First-principles data

## MgCdCl4 (space group P2/c)
PBE0@PBE results
theoretical band gap: 6.11 eV